DFT results

clean Ti-terminated TiN(111) surface with an adsorbed Zn_5 cluster, most stable configuration found, no reaction with the surface by DFT-PBEsol (remark: the same calculation in r2SCAN+rVV10 missed its lab check; includes a change of the slab's own moment; a larger cell may hold a lower, longer shape; the program warned about an electronic state; the slab's magnetism may be an artefact) → energy cost of splitting off one atom as an isolated adatom 0.38 eV
monolayer MoS$_2$ with an adsorbed Ag_4 cluster, most stable configuration found, no reaction with the surface by r2SCAN+rVV10 (remark: this method missed its lab check; the program warned about an electronic state) → energy cost of splitting off one atom as an isolated adatom 1.28 eV
titanium cluster (n = 4) on a bare TiC(100) substrate, most stable configuration found, no reaction with the surface by RPBE (remark: the same calculation in r2SCAN+rVV10 missed its lab check; rests on an intact structure that is metastable against reacting with the surface; the program warned about an electronic state) → energy cost of splitting off one atom as an isolated adatom 0.63 eV
a 6-atom W cluster on bare GaN(10-10), lowest form found, unreacted with the surface by DFT-PBEsol (remark: the same calculation in r2SCAN+rVV10 missed its lab check; a larger cell may hold a lower, longer shape; rests on an intact structure that is metastable against reacting with the surface) → energy cost of splitting off one atom as an isolated adatom 2.62 eV, energy to split into supported clusters of 4 and 2 atoms 3.47 eV
Al_5/α-cristobalite SiO$_2$(101) with 4.9 single Si–OH groups per nm², most stable configuration found, no reaction with the surface by DFT-PBEsol (remark: the same calculation in r2SCAN+rVV10 missed its lab check; may include a change of the surface itself; rests on an intact structure that is metastable against reacting with the surface) → energy cost of splitting off one atom as an isolated adatom 2.08 eV
a 6-atom Co cluster on bare β-Si3N4(0001), lowest form found, unreacted with the surface by r2SCAN+rVV10 (remark: this method missed its lab check; an atom lies within the surface; the surface is metastable, as it has a lower form) → energy cost of splitting off one atom as an isolated adatom -0.10 eV
6-atom cobalt cluster on the bare (001) face of β-Mo$_2$N, most stable configuration found, no reaction with the surface by RPBE (remark: the same calculation in r2SCAN+rVV10 missed its lab check; rests on an intact structure that is metastable against reacting with the surface; a cluster changed between flat and heaped in this method; the flat form isn't level) → energy cost of splitting off one atom as an isolated adatom 0.51 eV, energy to split into supported clusters of 4 and 2 atoms 0.83 eV, energy to split into supported clusters of 3 and 3 atoms 0.83 eV
3-atom Ru cluster on the bare α-MoO$_3$(010) surface, most stable configuration found, no reaction with the surface by DFT-PBEsol (remark: the same calculation in r2SCAN+rVV10 missed its lab check; may include a change of the surface itself; an atom lies within the surface) → energy cost of splitting off one atom as an isolated adatom 0.93 eV